Simulation summary

r²SCAN run on hcp Ir [P63/mmc] finished: lattice parameter a = 2.736 Å, length of lattice vector c = 4.430 Å, calculated density = 22.23 g/cm^3, avg. NN distance r_NN = 2.721 Å, shortest Ir–neighbor distance in the first coordination shell = 2.721 Å, longest Ir bond length in the first coordination shell = 2.736 Å; vs measured: Ir (fcc, Fm-3m): density = 22.56 g/cm³
rev-vdW-DF2 run on alpha-MoB finished: DOS within ~0.2 eV of E_F = 0.338 states/eV per atom
GGA-PBEsol run on ZrNb5CN5 [P4mm, #99], -0.8% uniaxial deformation along [001] (remark: doubtful) finished: total energy per atom referenced to zero strain = 1.317 meV/atom
GGA-PBEsol run on CuGaCr2Se6 [R3, #146], +1% uniaxial deformation along [0001] finished: average strain perpendicular to the loading direction = -0.156 %
r²SCAN run on Co2ZrSi2 [I4/mmm, #139], (001)-plane biaxial strain: +2%, cell clamped out of plane finished: DOS within ~0.2 eV of E_F = 0.503 states/eV per atom
rVV10 run on GeCl2 [P-3m1, #164] finished: calculated density = 3.068 g/cm^3, avg. NN distance r_NN = 2.721 Å, lattice parameter a = 3.936 Å, length of lattice vector c = 5.790 Å, ⟨d_NN⟩ (Ge site, 6-fold coordination) = 2.721 Å
PBE+D3(BJ)+U run on SrEu [Cmmm, #65] finished: DOS within ~0.4 eV of E_F = 1.078 states/eV per atom, largest single-site spin moment (m_max) = 6.837 μB
r2SCAN+D3(BJ) run on CdSn5O6 [P4mm] finished: calculated density = 6.484 g/cm^3, avg. NN distance r_NN = 2.203 Å, lattice parameter a = 3.820 Å, length of lattice vector c = 14.07 Å, ⟨d_NN⟩ (Cd site, 4-fold coordination) = 2.202 Å
r2SCAN+D3(BJ) run on MoSnSi [P3212] finished: compression modulus = 174 GPa
PET-MAD-S 1.6 (machine-learned potential) run on Bi2Se [P-3m1, #164] finished: mean atomic volume = 32 Å³ per atom
LDA run on ordered Zr0.5Ti0.5N [R-3m, #166] finished: mean atomic volume = 10 Å³ per atom
RPBE run on Zr2CN [P4/mmm, #123], P4/mmm configuration, 67% heteroatomic pairs (remark: doubtful: it includes the strain energy of another functional's geometry) finished: total energy with respect to the P4mm-ordered phase = -12.08 meV/atom